Task: estimate the scalar-relativistic r2SCAN result for the Ca–Tc pair (neutral atoms, isolated) (lowest electronic state found, relative to the separated-atom limit) (remark: not checked against measurements; r2SCAN's free Tc atom has a configuration that isn't the lowest in CCSD(T)).
Answer: pair potential V(r) at r = 0.9 Å 182.7 eV, pair potential V(r) at r = 1 Å 112.8 eV, pair potential V(r) at r = 1.1 Å 71.02 eV, pair potential V(r) at r = 1.2 Å 44.91 eV, pair potential V(r) at r = 1.3 Å 27.70 eV and pair potential V(r) at r = 1.4 Å 16.59 eV

Task: estimate the LAK on r2SCAN geometries result for a Ga atom (neighbours O at 1.83, 1.83, 1.85 and 1.89 Å; nearest metal Zn at 2.84 Å; 3.99 Å from the defect) at an O vacancy (charge +1; the missing O was bonded to 4 Zn; nearest metals Zn at 1.8 Å, Zn at 2.4 Å, Zn at 2.5 Å, Zn at 2.5 Å and Ga at 3.2 Å) in gallium zinc oxide (amorphous, 1 Ga per 2 Zn) (remark: not checked against measurements; a learned potential made the glass; the isotropic part lacks core polarization; this form is never the stable one in HSE06).
Answer: isotropic hyperfine parameter for ⁶⁹Ga 31.4 MHz, principal value of A(⁶⁹Ga) with the smallest magnitude 30.0 MHz, ⁶⁹Ga hyperfine principal value (intermediate in magnitude) 30.2 MHz and ⁶⁹Ga HFC tensor principal value of greatest magnitude 34.0 MHz

Task: estimate the PBE0-D3(BJ)//ωB97X-D3(BJ) result for gaseous GaMe2(SiCl3) (name: dimethyl(trichlorosilyl)gallium) (remark: not checked against measurements).
Answer: vertical ionisation energy (VIE) 9.14 eV, adiabatic ionization potential 8.32 eV, VEA 0.53 eV, adiabatic EA 1.09 eV and vertical photodetachment energy of the anion 1.92 eV

Q: What does r2SCAN+rVV10//rev-vdW-DF2 give for SiCl₃OCH(CH₂N(CH₃)₂)(CH₃)* → SiCl₂OCH(CH₂N(CH₃)₂)(CH₃)* + Cl* on the Ni/Si-terminated NiSi(111) surface (remark: not checked against measurements)?
A: The reaction energy for separately adsorbed reactants and products is -1.24 eV.

Q: What does HSE06 on r2SCAN+rVV10 geometries give for monolayer PtSe2 on a polar monolayer of α-In2Se3-type Ga2S3 (1×1 on 1×1 cells, the polar layer strained to fit, the polar layer's dipole away from PtSe2, which lies on its sixfold side) (remark: not checked against measurements)?
A: The valence-band offset ΔEv (PtSe₂ minus polar layer) is 1.622 eV, the PtSe₂ VBM with respect to the vacuum level below the polar layer is -4.478 eV, the conduction band edge difference (PtSe₂ minus polar layer) is 1.078 eV and the E_CBM(PtSe₂) − E_vac(below the polar layer) is -2.443 eV.

Task: estimate the r2SCAN meta-GGA result for interstitial C next to interstitial F in diamond cubic Si (Fd-3m) (charge -1, Cs symmetry) (remark: further local modes may be missing).
Answer: average distance between the defect C and its 3 neighbouring Si atoms in a supercell of 64 lattice sites sampled at a single k-point 1.790 angstrom, length of the F–Si bond at the defect center in a supercell of 64 lattice sites with single-k-point sampling 1.661 angstrom and total magnetic moment (spin contribution) 0 μB

Q: What does vdW-DF2 give for Ti(NMe2)4 adsorbed on bare Co(0001) (coverage 0.68 per nm², intact)?
A: The shortest adsorbate–surface N–Co distance is 2.20 angstrom.

Task: estimate the r2SCAN + Landauer transport result for Ti solutes at the symmetric Σ11 (113)[1-10] tilt boundary in fcc Rh (solute in place of Rh, solute density per area 8.35 nm⁻²) (remark: this method missed its lab check on pure metals' clean boundaries; may not be converged).
Answer: solute-induced increase in specific grain boundary resistance 0.468 fΩ m², ASR (area-specific resistance) 0.662 fΩ m², 1 − T̄ (T̄ = mean electron transmission probability) 60.9 % and G/A (Landauer) 0.9207 ×10¹⁵ S/m²

Q: What does r2SCAN+rVV10 give for anatase TiO2 with 2 Sc for Ti and 2 Ta for Ti in 8 formula units (lowest arrangement found, stress-free, space group P-1, the ideal anatase cell's axes a ≤ b) (remark: this method missed its lab check)?
A: The soft-mode frequency along the a axis is 55 cm-1, the frequency of the soft mode polarized along b is 119 cm-1, the soft phonon frequency for polarization along c is 368 cm-1, the Δε_soft/ε_ion along a is 0.22, the soft-mode fraction of the ionic dielectric constant along b is 0.50 and the Δε_soft/ε_ion along c is 0.43.

Q: What does transition-state theory on HSE06-D3(BJ)//r2SCAN+rVV10 give for the reaction O-H* + HfCp2Cl2 → O-Hf(C5H5)Cl2* + CpH (HfCp2Cl2 = dichlorobis(cyclopentadienyl)hafnium) on hydroxylated monoclinic ZrO₂(-111) facet bearing 4.5 bridging OH groups per square nanometer (1.33 nm² supercell, gas pressure 10 Pa) (remark: r2SCAN+rVV10 missed its lab check on sticking probabilities; a higher saddle may lie on the way; a lower path may exist; includes a rearrangement of the surface; other bonds change too; with estimated vibrations)?
A: The Arrhenius Ea of the reaction from the adsorbed state at 250 °C is 1.10 eV and the log10(k/s⁻¹) from the adsorbed state at 250 °C is 1.7.

Task: estimate the CCSD(T)//ωB97X-D3(BJ) result for the gas-phase dissociative electron attachment e⁻ + SiMe3(NH2) → SiMe2(NH2)⁻ + CH3 (remark: not checked against measurements).
Answer: reaction threshold energy from thermochemistry at 0 K 3.07 eV

Task: estimate the GGA-PBEsol result for Ge/Ti co-doped tetragonal Hf₀.₅Zr₀.₅O₂ (P42/nmc) with 3.12% Ge and 3.12% Ti on the cation sites (cell and ions relaxed to zero stress, single Hf₁₅Zr₁₅GeTiO₆₄ SQS cell) (remark: the same calculation in r2SCAN+rVV10 missed its lab check; the cell is held, and may deform if free).
Answer: one third of the trace of the static dielectric tensor at fixed strain 64.1, smallest eigenvalue of the static εr tensor at zero strain change 20.0, intermediate principal static dielectric constant at constant strain 70.5 and maximum principal value of the clamped static dielectric tensor (constant strain) 101.8

Q: What does GGA-PBEsol give for B19 WIr (Pmma) (r2SCAN structure, axes b < a < c)?
A: The areal ballistic conductance for transport normal to the (111) plane is 1.04 ×10¹⁵ S/m².

Q: What does TASK on r2SCAN+rVV10 geometries give for a P4mm PbZr₀.₅Ti₀.₅O₃(001) slab between two IrO₂-terminated SrIrO₃(001) electrodes held at the same potential (17 cation planes thick, ending in PbO, ordered alloy, cubic perovskite SrIrO3 strained to fit the film, abrupt single-domain model) (remark: not checked against measurements; sensitive to spin)?
A: The through-thickness electric field in the film (positive along P, negative against it) is -4.1 MV/cm.

Task: estimate the HISS result for a phosphorus-for-silicon substitution (P_Si) in hafnon (HfSiO₄) (overall spin moment 0 μB when the defect charge is +1, 1 μB when it is 0) (remark: one charge is never the lowest (negative U); the carrier changes its orbital on the way; such barriers missed their lab check, and real ones can be far lower).
Answer: classical barrier for hole capture at charge state 0 (configuration-coordinate diagram) 2.46 eV

Q: What does r2SCAN+rVV10 give for the etch step PF3(g) → F (on 1 Si) + PF2 (on 1 N), with the surface's N-Si and N-Si parted (PF3 breaking its P-F bond) on clean β-Si₃N₄(10-10) surface (in-plane cell area of 1.32 nm²) (remark: charges from the smooth valence density)?
A: The total Bader charge Q of the gas-derived atoms in the adsorbed-product structure is -0.20 e.

Q: What does r2SCAN-D4//ωB97X-D3(BJ) give for the gas-phase dissociative electron attachment e⁻ + AcOEt → OEt⁻ + CH3CO (parent molecule: ethyl acetate) (remark: not checked against measurements)?
A: The reaction threshold energy from thermochemistry at 0 K is 2.48 eV.

Q: What does LAK on r2SCAN geometries give for an In atom (bonded to 4 O at 1.98 to 2.12 Å) in InGaZnO₄ (amorphous, low density, 4.75 g/cm³) (pristine structure from quench run 4) (remark: such values missed their lab check, which had only other elements; a learned potential made the glass)?
A: The ¹¹⁵In C_Q is -319 MHz.

Task: estimate the ωB97M-V//ωB97X-D3(BJ) result for gaseous AlMe(OCH2CF3) (name: methyl(2,2,2-trifluoroethoxo)aluminium) (remark: not checked against measurements).
Answer: IP_ad (cation rearranges during geometry optimization) 5.92 eV

Task: estimate the ωB97M-V//ωB97X-D3(BJ) result for the gas-phase dissociation Cu(acac)(NCMe)⁺ → Cu(NCMe) + acac⁺ (rearranged) (NCMe: acetonitrile, acac: acetylacetonato) (remark: not checked against measurements; the double hybrid and the other functionals disagree).
Answer: fragmentation energy at 0 K 5.91 eV

Q: What does optB88-vdW//rev-vdW-DF2 give for the H-transfer step from adsorbed RuO(C₂H₅)F₃ to the Ru(0001) surface, RuO(C₂H₅)F₃* → RuO(C₂H₄)F₃* + H* (remark: this method puts whole depositions too far uphill)?
A: The reaction energy for separately adsorbed reactants and products is -0.06 eV.

Task: estimate the r2SCAN+rVV10 result for the band of the symmetric Si-H stretch of SiH2 bonded to I and O (one mode per cell) at the reacting site after the step O-H* + SiH2I2 → O-SiH2I* + HI on α-cristobalite SiO₂(101) slab bearing 4.9 single silanols (≡Si-OH) per square nanometer of surface (simulation cell of 1.6 nm²) (remark: the product may have lower forms).
Answer: mean bond length ⟨r⟩ of the stretching bonds 1.472 angstrom and longitudinal interatomic force constant (Cartesian IFC) of the bond 17.8 eV/Å²

Task: estimate the HSE06 hybrid DFT result for interstitial O in amorphous In-Ga-Zn-O with an In:Ga:Zn atomic ratio of 2:1:2 (site hosting a peroxide (O₂²⁻) unit at defect charge 0, one O lying 1.94 and 1.95 Å from two Zn atoms, the other 1.90 Å from Ga and 2.10 Å from Zn) (remark: a learned potential made the glass; not checked against measurements, and a related check on crystals missed; one site in one model).
Answer: ε(2−/0) − Ev 1.61 eV

Task: estimate the r2SCAN+rVV10 result for the etch step (*Ge)(*GeH)(*Si)Si(OH) + HCl(g) → (*Ge)(*GeH)(*Si)SiCl + H2O(g) (HCl replacing OH) on OH/H-terminated Si₀.₅Ge₀.₅(100) (OH on Si and H on Ge in each dimer, alternating sides of the row) (attack on the 1.66 Å bond of Si, initial distances to O, Si, Ge and Ge of 1.66, 2.36, 2.40 and 2.47 Å respectively, 1.22 nm² slab cell) (remark: its k-points omit Γ, so the gap may be too wide; one random arrangement of the alloy).
Answer: highest occupied level of the slab relative to the vacuum level before reaction -4.73 eV, energy of the lowest unoccupied state of the initial slab, referenced to vacuum -3.24 eV and E_HOMO − E_vac of the slab (after the step, any gaseous product desorbed) -4.92 eV